| compound | space group | case | method | remark | result | experiment |
|---|---|---|---|---|---|---|
| potassium trisulfide (100) | Cmc21 | 3.6 Å thick | PBEsol | - | surface energy γ 0.31 J m-2 | - |
| scheelite-type barium molybdate | I41/a | Pb(Mo) center, 1 out of 4 | RS-DDH | - | theoretical energy separation between the highest filled and lowest empty states 3.937 eV; total spin magnetic moment of the cell 2 μ_B; largest atomic spin magnetic moment 0.758 μ_B | - |
| Ag1 Co2 Cu1 | I4/mmm | - | PBEsol | without LO-TO splitting | ω_max(Γ) 255 cm⁻¹ | - |
| Mg3Zn4S2Se5 | R3m | Sb substituting for S (next to 4 Zn), 1 in 6 | PET-OMat-S (machine-learned potential) | - | substitutional energy 2.29 eV | - |
| La2AgCu4Ge3 | P-4m2 | - | LDA | - | electronic density of states near the Fermi level (within about 0.4 eV) 0.419 states/eV per atom | - |
| Cu2Mo2O7 | P-1 | - | PET-MAD-S 1.6 (machine-learned potential) | - | average volume per atom 12.2 A^3/atom | - |
| Ga2AsSb | Pmn21 | (010) surface, 16.7 Å film | SevenNet-l3i5+D3(BJ) (machine-learned potential) | - | surface energy γ 0.64 J m-2 | - |
| rocksalt neptunium nitride | - | - | HSE06 | doubtful: the cells may be in different spin or electronic states, so their differences needn't come from the stated change | magnetic moment per atom 1.73 μ_B/atom | saturation moment per atom 0.7 μB (NaCl type) |
| Au1 Ca1 Sr2 | Pnma | - | PET-OMAD-S (machine-learned potential) | - | lowest Γ-point phonon frequency excluding acoustic modes (imaginary reported as negative) 25.21 cm⁻¹ | - |
| Ruddlesden–Popper Ca3Mn2O7 | Cmc21 | Al(Mn) center, Al doping level: 25% | TASK | not the ground state | total spin magnetic moment of the cell 8 μ_B; largest atomic spin magnetic moment 2.993 μ_B | - |
| I5 K3 Na2 | Immm | S(I) center (next to 4 K and 2 Na), 1 out of 15 | PBEsol | doubtful: two programs disagree under PBEsol | largest atomic spin magnetic moment 0.725 μ_B | - |
| Ni2 Pd1 Pt1 Si2 | P4mm | Pd(Si)^{0} center (next to 4 Ni, 4 Pd and 1 Pt), supercell size: 24 atoms, reference: pure elements | LAK | doubtful: it includes the strain energy of another functional's geometry | E_form 3.10 eV | - |
| As4 Ge1 Sn1 Zn2 | I-4 | Pb(Sn) center, 1 out of 5 | SevenNet-0 (machine-learned potential) | - | substitutional energy 0.77 eV | - |
| strontium stannate | C2221 | V(O)^{0} center (site 2 of 4), supercell size: 40 atoms | GW (G0W0@r2SCAN) | - | theoretical maximum gap around the Fermi energy 2.127 eV; theoretical energy separation between the highest filled and lowest empty states 2.127 eV | SrSnO3 (Pnma): optical gap 3.88 eV (298 K, direct allowed transition, undoped, UV-visible absorption) |
| Pt5 Ta4 Zn1 | P4/mmm | - | PET-OMat-S (machine-learned potential) | - | formation energy per atom -0.65 eV per atom | - |
| Pb3 S4 Se1 Sn2 (110) | I4mm | 11.7 Å thick | BEEF-vdW | - | IP 4.17 eV | - |